DFT results

compound	space group	case	theory	calculated band-gap energy [eV]
AgBi2PSe2	I-4m2, no. 119	-	PBEsol+D3(BJ)	0.00
Pb2P2O5	Immm, no. 71	-	hybrid DFT (HSE06)	0.00
TlCu3Se2	C2/m	-	r²SCAN50	3.34
Na3Mn2BiO6	C2, no. 5	(001) plane strained biaxially by +0.75%	DD-r²SCANH	2.59
Rb2TiWN4	I-4	-	hybrid DFT (HSE06)	2.70
KCO2H	Cmcm, no. 63	(100) plane strained biaxially by -1%	DFT (PBEsol)	4.20
VZr3Se5Te3	P3m1, no. 156	in the VPt3Se5Te3 lattice	HSE03	0.00
AgCuBr6	R-3, no. 148	-	MN12-SX	0.00
Fe4Si3Ge3	C222	-	TASK	0.36
Sc3GaAl4N8	Cm	+1% biaxial strain in the (010) plane	hybrid DFT (HSE06)	4.35
C14H10N2	P21/c	at 0.5 GPa	HSE06+D3(BJ)	3.37
InGaAl4Sb4As2	Cm, no. 8	-	hybrid DFT (HSE06)	0.80
Pb2ZnWO6	Fm-3m, no. 225	-	DFT (PBEsol)	2.58
ordered FeTe0.5Se0.5S	Pm, no. 6	P = 12 GPa	DFT (PBEsol)	0.00
CdGa4Sb4Se	R3m	-0.8% biaxial strain in the (0001) plane	hybrid DFT (HSE06)	0.81
CdSnZn2O4	P2/m, no. 10	-	hybrid DFT (HSE06)	0.71